Simulation summary

Compound & Case & Theory & Remark & Result \\
\hline
gaseous B(NMe2)2 & name: bis(dimethylamido)boron & r²SCAN-D4//ωB97X-D3(BJ) & not checked against measurements; the ion is at best metastable & AEA -0.23 eV; vertical detachment energy of the anion 0.06 eV \\
gaseous Hf(OMe)3(OH2) & name: aquatrimethoxohafnium & ωB97M-V//ωB97X-D3(BJ) & not checked against measurements & AEA (anion consists of loosely bound fragments) 0.34 eV \\
gaseous Si(iPr)2 & name: diisopropylsilicon & ωB97M-V//ωB97X-D3(BJ) & not checked against measurements & AEA 0.58 eV \\
gaseous SiH2BrI & name: bromoiodosilane & B2GP-PLYP-D3(BJ)//ωB97X-D3(BJ) & not checked against measurements & AEA 0.89 eV; vertical detachment energy of the anion 2.51 eV \\
gaseous CH3Cl & name: chloromethane & B2GP-PLYP-D3(BJ)//ωB97X-D3(BJ) & not checked against measurements & AEA (anion consists of loosely bound fragments) 0.22 eV; VDE of the anionic complex of weakly interacting fragments 3.69 eV \\
gaseous SiHMeCl & name: chlorohydrido(methyl)silicon & r²SCAN-D4//ωB97X-D3(BJ) & this method's mean absolute error is over its lab check's limit & AEA 1.44 eV \\
gaseous GeMe(NH2) & name: amido(methyl)germanium & r²SCAN-D4//ωB97X-D3(BJ) & not checked against measurements; more diffuse functions might bind the anion more; the ion is at best metastable & AEA 0.09 eV; vertical detachment energy of the anion 0.34 eV \\
gaseous CH2=CMeCOOMe & name: methyl methacrylate & ωB97M-V//ωB97X-D3(BJ) & the ion is at best metastable & AEA -0.14 eV \\